Simulation summary

| compound | symmetry | system | method | remark | EA [eV] |
|---|---|---|---|---|---|
| In4PAs3 | Pmn21 | (100) slab, d_slab = 4.3 Å | HSE06 | - | 3.3 |
| ZnMoN2 | P63/mmc | (11-20) slab, d_slab = 5.8 Å | HISS | - | 3.3 |
| cadmium(II) oxide | Pm-3n | (110) slab, d_slab = 8.8 Å | HSE06 | - | 4.3 |
| actinium oxybromide | P4/nmm | (100) slab, d_slab = 4.3 Å | HSE12 | - | 2.0 |
| Ag2HgGeSe2Te2 | Fmm2 | (110) slab, d_slab = 12.3 Å | GAM | doubtful: the cells may differ in a second way, such as a distortion that only some of them made, so their differences needn't come from the stated change | 4.7 |
| silver aluminium selenide | P3m1 | (11-20) slab, d_slab = 5.6 Å | HSEsol | - | 3.7 |
| BeZn4S5 | R3m | (11-20) slab, d_slab = 5.6 Å | HISS | - | 3.2 |
| Ca2PbSnO6 | - | (010) film, about 12 Å thick (on the ordered crystal's own axes), with S for the outermost O | PBEsol | - | 5.6 |
| CsMnVCl6 | P312 | (11-20) slab, d_slab = 12.6 Å | r2SCAN+rVV10 | - | 5.5 |
| MgZnSi2O6 | C2/c | (001) slab, d_slab = 5.0 Å | r2SCAN | - | 2.6 |
| Fr4RbBr5 | Immm | (100) slab, d_slab = 7.7 Å | SCAN+rVV10 | - | 1.6 |
| Sn2ZnO3 | Pmn21 | two-dimensional crystal, 1-layer slab | HLE16 | - | 3.2 |
| PoHgSe2 | C2/m | sheet, 3 layers | rVV10 | - | 4.7 |
| WMo2SSe5 | Cm | two-dimensional crystal, 1-layer slab | HSE06+D3 | doubtful | 3.7 |
| SrN6 | Fddd | (010) slab, d_slab = 8.6 Å | r2SCAN | - | 1.8 |
| Sc3In2Te6 | C2/m | (110) surface, 11.9 Å film | PBEsol | - | 4.7 |
| V2Ti2O7 | P-1 | (010) surface, 15.0 Å film | HSE06 | doubtful: the cells may be in different spin or electronic states, so their differences needn't come from the stated change | 4.7 |
| Te2As2Se | R-3m | two-dimensional crystal, 3L | HSE03 | - | 4.1 |
| MgInBr3 | Pnma | (010) surface, 5.9 Å film | PBEsol | - | 2.9 |
| MgMn2Cl6 | C2/m | two-dimensional crystal, 1-layer slab | LDA | not the ground state | 4.8 |
| InAl2As3 | Cc | (010) slab, d_slab = 6.2 Å | PBEsol | - | 4.8 |
| Ba2CaS3 | Immm | (100) surface, 6.4 Å film | r2SCAN | - | 2.1 |
| La3ScO6 | Amm2 | (010) surface, 9.3 Å film | r2SCAN+D3(BJ) | - | 1.5 |
| gray As | R-3m | sheet, 1 layer | HSEsol | - | 3.6 |
| Hg2Zn3Te5 | R3m | (11-20) slab, d_slab = 4.4 Å | HSE06 | - | 3.2 |
| CuVO3 | Cm | (010) surface, 6.3 Å film | PBEsol | - | 4.6 |
| KPb2C2O6F | P63/mmc | sheet, 2 layers | r2SCAN+rVV10 | - | 1.9 |
| hafnium disulphide | - | substitutional titanium on the hafnium site in a sheet, doped with 6.25% titanium | vdW-DF2 | - | 5.6 |
| In2ZrI6 | R-3 | two-dimensional crystal, 3L | rVV10 | - | 4.4 |
| InGaPSb | P3m1 | (11-20) slab, d_slab = 4.2 Å | r2SCAN+D3(BJ) | - | 3.8 |
| KPrTe2 | R-3m | (11-20) slab, d_slab = 4.6 Å | HSE06+SOC | doubtful: this k-mesh is coarse for a metal | 2.7 |
| Tl2HSBr | - | thin film exposing the (100) face, film thickness ~12 Å, plane indexed on the ordered lattice | PBEsol | - | 3.0 |